Computed values

rev-vdW-DF2 run on amorphous InGaZnO4 with 6.9 OH per nm², band of the O-H stretch of OH bonded to Ga (one mode per cell) at the reacting site before the step O-H* + O-SiH3* → (O)2SiH2* + H2 (earlier: SiH3(NiPr2) binds at O-H and loses NiPr2 as HNiPr2), 1.2 nm² cell (remark: such values missed their lab check in r2SCAN+rVV10; one small patch, and a learned potential made the glass) finished: band position (harmonic approximation) = 3671 cm⁻¹
r2SCAN+rVV10 run on bare (110) facet of InP, gain peak (mostly the umbrella of CH3 bonded to N) in the infrared difference spectrum (after less before, reacting groups only, field normal to the surface, 20 cm-1 line width) of the step SiMe3(NMe2) → SiMe3* + NMe2*, lateral cell size 1.5 nm² (remark: the product may have lower forms) finished: band position (harmonic approximation) = 1438 cm⁻¹
r2SCAN+rVV10 run on Si0.5Ge0.5(001)-2×1 (clean), band of the antisymmetric deformation of SiH3 bonded to Si (2 modes per cell) at the reacting site after the step Si2H6(g) → Si2H5* + H* (at the two atoms of one dimer (bare Si and bare Si)), lateral cell size 2.5 nm² (remark: the product may have lower forms) finished: harmonic band position averaged over modes with intensities as weights = 932 cm⁻¹, harmonic freq. (deuterated, H → D) = 670 cm⁻¹
RPBE at r2SCAN's lattice run on BN (F-43m), hydrogen–magnesium defect pair (H_{i}–Mg_{B}), charge -2, Cs symmetry, local vibrational mode: the 2nd highest of 3, a bend or wag of H across its bond to B finished: harmonic wavenumber ν̃ = 2089 cm⁻¹
r2SCAN+rVV10 run on bare Ru(0001) surface, band of the rock of CH3 bonded to N (mixed with the N-C stretch of CH2 bonded to N and Ru; the higher in wavenumber of 2 such; one mode per cell) at the reacting site after the step NMe2* → MeN=CH2* + H* (earlier: NMe2 is adsorbed alone), lateral cell size 1.0 nm² (remark: such values missed their lab check in r2SCAN+rVV10; the product may have lower forms) finished: band position (harmonic approximation) = 1193 cm⁻¹
DFT-PBEsol run on bare Rh(111), band of the antisymmetric deformation of CH3 bonded to two Rh (mixed with the umbrella of CH3 bonded to two Rh; the higher in wavenumber of 2 such; one mode per cell) at the reacting site after the step AlMe3 → AlMe2* + Me*, 1.0 nm² cell (remark: such values missed their lab check in r2SCAN+rVV10; the product may have lower forms) finished: band position (harmonic approximation) = 1486 cm⁻¹
r2SCAN+rVV10 run on Si(001)-2×1 without spectator adsorbates, band of the bend of SiH bonded to three Si (2 modes per cell) at the reacting site before the step Br* + H* → HBr(g) (at the two atoms of one dimer (Si-Br and Si-H)), lateral cell size 2.4 nm² finished: harmonic band position averaged over modes with intensities as weights = 619 cm⁻¹, harmonic freq. (deuterated, H → D) = 457 cm⁻¹
DFT-r2SCAN run on 2H-MoS2 (P63/mmc), N on S's site next to N on S's site, 2H polytype, at the measured lattice, charge 0, D3h symmetry, local vibrational mode: the 3rd highest of 4, 2-fold degenerate (remark: the structure may be metastable in r2SCAN) finished: harmonic wavenumber ν̃ = 654 cm⁻¹, harmonic vibrational frequency ω calculated with the smaller number of displacements used for comparing DFT functionals = 656 cm⁻¹, harmonic wavenumber ν̃ with both of the defect's nitrogen-14 atoms replaced by nitrogen-15 = 632 cm⁻¹
r2SCAN+rVV10 run on AlN(10-10), with one OH on each top Al and one H on each top N, band of the N-H stretch of weakly hydrogen-bonded NH bonded to three Al (2 modes per cell) at the reacting site before the step O-H* + MoO2Cl2 → O-MoO2Cl* + HCl, 0.9 nm² cell finished: harmonic band position averaged over modes with intensities as weights = 3336 cm⁻¹, harmonic freq. (deuterated, H → D) = 2436 cm⁻¹
DFT-PBEsol run on hydroxylated (101) face of α-cristobalite SiO2 with 4.9 OH nm⁻² present as single silanols, band of the O-H stretch of hydrogen-bonded OH bonded to Ge (the lower in wavenumber of 2 such; one mode per cell) at the reacting site after the step Ge-O-H* + Hf(NMe2)4 → Ge-O-Hf(NMe2)3* + HNMe2 (earlier: GeCl4 binds at O-H and loses Cl as HCl, then H2O replaces the grafted group's Cl with OH, releasing HCl (three times)), lateral cell size 1.6 nm² (remark: such values missed their lab check in r2SCAN+rVV10; the product may have lower forms) finished: band position (harmonic approximation) = 2631 cm⁻¹
r2SCAN+rVV10 run on aminated monoclinic HfO2(001), with 3.8 bridging NH2 and 3.8 bridging OH per nm², band of the antisymmetric Hf-O stretch of OH bonded to two Hf (4 modes per cell), 1.1 nm² cell (remark: such values missed their lab check in r2SCAN+rVV10; less sure, as it couples to atoms that were held) finished: harmonic band position averaged over modes with intensities as weights = 523 cm⁻¹, harmonic freq. (deuterated, H → D) = 525 cm⁻¹
rev-vdW-DF2 run on β-Si3N4(0001) functionalized with NH2 at 6.0/nm² and NH at 6.0/nm², band of the bend of CH bonded to two C (mixed with the C-C stretch of CH bonded to two C; the 2nd highest in wavenumber of 9 such; one mode per cell) at the reacting site after the step N-H* + SiPh(OMe)3 → N-SiPh(OMe)2* + MeOH, lateral cell size 1.5 nm² (remark: such values missed their lab check in r2SCAN+rVV10; the product may have lower forms) finished: band position (harmonic approximation) = 1418 cm⁻¹
DFT-PBEsol run on bare Mo(110) surface, band of the skeletal bend at CH bonded to two C and Co (mixed with the antisymmetric Co-C stretch of CH bonded to two C and Co; 2 modes per cell) at the reacting site after the step CoCp(CO)2 → Co(C5H5)(CO)* + CO*, lateral cell size 1.1 nm² (remark: such values missed their lab check in r2SCAN+rVV10; the product may have lower forms) finished: harmonic band position averaged over modes with intensities as weights = 570 cm⁻¹
HSE06 at r2SCAN's lattice run on 4H-SiC, boron–aluminum defect pair (BC–AlSi), 4H polytype, charge +4, C3v symmetry, local vibrational mode: the 2nd highest of 2, mostly of atoms other than the defect's B, in a phonon gap (remark: its lab check passed, but had no case like this) finished: harmonic wavenumber ν̃ = 679 cm⁻¹
RPBE at r2SCAN's lattice run on gallium arsenide (GaAs), vacancy–boron defect pair (VGa–BGa), charge -1, Cs symmetry, local vibrational mode: the 2nd highest of 3 finished: harmonic frequency calculated in the 64-atom host supercell with one k-point = 503 cm⁻¹
DFT-r2SCAN run on C (Fd-3m), carbon–tin defect pair (C_{i}–Sn_{C}), charge -2, Cs symmetry, local vibrational mode: the 3rd highest of 6 found about its light atoms, mostly of atoms other than the defect's C (remark: the defect has a further local mode, which wasn't calculated) finished: harmonic wavenumber ν̃ = 1508 cm⁻¹, ω_harm (¹²C → ¹³C at one C 1.38 Å from defect C) = 1483 cm⁻¹